The removal of one surface atom as CH4(g) on 4H-SiC(000-1), with one H on each top C atom, after adsorbing 2.0 H per nm² (0.98 nm² cell) was studied in rev-vdW-DF2//r2SCAN+rVV10 (remark: not checked against measurements; a rebuilt layer, which a real surface needn't reach; an upper bound; on the hexagonally stacked one of this polytype's two terraces), where its minimum removal energy over the sites sampled, any ligands coming from the surface equals 2.39 eV.

The removal of one surface atom as GaCl3(g) on (0001)-oriented GaN with OH (θ = 0.75) and H2O (θ = 0.25) preadsorbed on separate top Ga atoms, plus HCl adsorbed at an areal density of 7.6 × 10¹⁴ cm⁻² (1.05 nm² cell) was studied in RPBE//r2SCAN+rVV10 (remark: not checked against measurements; a rebuilt layer, which a real surface needn't reach; an upper bound; the polar slab has an unscreened field; the starting surface has a lower form), where its minimum removal energy over the sites sampled, any ligands coming from the surface equals 1.00 eV.

Within rev-vdW-DF2//r2SCAN+rVV10, the removal of one surface atom as H2O(g) on (001)-oriented anatase-phase TiO2 with HBr adsorbed on its previously bare surface at an areal density of 10.9 nm⁻² (1.28 nm² cell) (remark: not checked against measurements; a lower structure may exist; a rebuilt layer, which a real surface needn't reach; an upper bound; the starting surface has a lower form) is found to have a minimum removal energy over the sites sampled, any ligands coming from the surface of 0.67 eV.

Within HSE06//r2SCAN+rVV10, the removal of one surface atom as CCl2(g) on initially bare diamond(100), with symmetric dimers (2×1), after adsorbing 4.0 HCl per nm² (1.01 nm² cell) (remark: not checked against measurements; an upper bound; r2SCAN+rVV10's magnetism here may be an artefact) is found to have a minimum removal energy over the sites sampled, any ligands coming from the surface of 9.27 eV.

The removal of one surface atom as InBr3(g) on initially bare InP(110), after adsorbing 10.9 Br per nm² (1.47 nm² cell) was studied in RPBE//r2SCAN+rVV10 (remark: not checked against measurements; a rebuilt layer, which a real surface needn't reach; an upper bound), where its minimum removal energy over the sites sampled, any ligands coming from the surface equals 0.67 eV.

The removal of one surface atom as HfCl4(g) on a-HfO2 (6.7 OH/nm²) with 6.7 HCl/nm² adsorbed (1.20 nm² cell) was studied in rev-vdW-DF2//r2SCAN+rVV10 (remark: not checked against measurements; a rebuilt layer, which a real surface needn't reach; an upper bound; one patch of a glass that a learned potential made), where its minimum removal energy over the sites sampled, any ligands coming from the surface equals 3.45 eV.

The removal of one surface atom as AuF3(g) on Au(100) surface carrying 8.9 adsorbed fluorine atoms per nm², with no termination before adsorption (1.34 nm² cell) was studied in r2SCAN+rVV10 (remark: not checked against measurements; a rebuilt layer, which a real surface needn't reach; an upper bound), where its minimum removal energy over the sites sampled, any ligands coming from the surface equals 3.83 eV.

Within RPBE//r2SCAN+rVV10, the removal of one surface atom as SrCl2(g) on tetragonal SrTiO3(001) (TiO2 termination), clean at the outset, carrying 14.9 adsorbed HCl per nm² (1.21 nm² cell) (remark: not checked against measurements; a rebuilt layer, which a real surface needn't reach; an upper bound) is found to have a minimum removal energy over the sites sampled, any ligands coming from the surface of 2.01 eV.

The removal of one surface atom as LaCl3(g) on hexagonal La2O3(0001), initially bare, with 7.5 O per nm² each replaced by 2 Cl (1.20 nm² cell) was studied in RPBE//r2SCAN+rVV10 (remark: not checked against measurements; a rebuilt layer, which a real surface needn't reach; an upper bound), where its minimum removal energy over the sites sampled, any ligands coming from the surface equals 2.95 eV.

Within HSE06//r2SCAN+rVV10, the removal of one surface atom as GaF3(g) on hydroxylated β-Ga2O3(010), with 5.8 terminal OH and 5.8 bridging OH per nm², after adsorbing 5.8 HF per nm² (1.37 nm² cell) (remark: not checked against measurements; an upper bound; the starting surface has a lower form) is found to have a minimum removal energy over the sites sampled, any ligands coming from the surface of 3.91 eV.

Within RPBE//r2SCAN+rVV10, the removal of one surface atom as NO(g) on O-covered cubic TaN(100) at a coverage of 20.8 O atoms/nm², starting from the clean surface (0.77 nm² cell) (remark: not checked against measurements; a rebuilt layer, which a real surface needn't reach; an upper bound; r2SCAN+rVV10's magnetism here may be an artefact; the slab may be too thin; the starting surface has a lower form) is found to have a minimum removal energy over the sites sampled, any ligands coming from the surface of 7.43 eV.

The removal of one surface atom as SiI4(g) on initially clean Si(100)-p(2×2) with buckled dimers after adsorption of 6.8 I atoms per nm² (1.18 nm² cell) was studied in rev-vdW-DF2//r2SCAN+rVV10 (remark: not checked against measurements; an upper bound), where its minimum removal energy over the sites sampled, any ligands coming from the surface equals 5.39 eV.

The removal of one surface atom as Mo(g) on Mo(100) surface carrying 10.1 adsorbed bromine atoms per nm², with no termination before adsorption (0.79 nm² cell) was studied in rev-vdW-DF2//r2SCAN+rVV10 (remark: not checked against measurements; an upper bound; r2SCAN+rVV10's magnetism here may be an artefact), where its minimum removal energy over the sites sampled, any ligands coming from the surface equals 6.85 eV.

Within r2SCAN+rVV10, the removal of one surface atom as Rh(g) on Rh(111) surface carrying 1.3 adsorbed oxygen atoms per nm², with no termination before adsorption (0.75 nm² cell) (remark: not checked against measurements; an upper bound; its electronic state is in doubt; r2SCAN+rVV10's magnetism here may be an artefact) is found to have a minimum removal energy over the sites sampled, any ligands coming from the surface of 7.33 eV.

The removal of one surface atom as MgBr2(g) on HBr-adsorbed MgO(100) (surface density 8.5 HBr nm⁻², no preadsorbed species) (1.41 nm² cell) was studied in HSE06//r2SCAN+rVV10 (remark: not checked against measurements; a rebuilt layer, which a real surface needn't reach; an upper bound), where its minimum removal energy over the sites sampled, any ligands coming from the surface equals 2.80 eV.

The removal of one surface atom as Ir(g) on Ir(100) surface carrying 6.8 adsorbed iodine atoms per nm², with no termination before adsorption (1.18 nm² cell) was studied in RPBE//r2SCAN+rVV10 (remark: not checked against measurements; an upper bound), where its minimum removal energy over the sites sampled, any ligands coming from the surface equals 6.61 eV.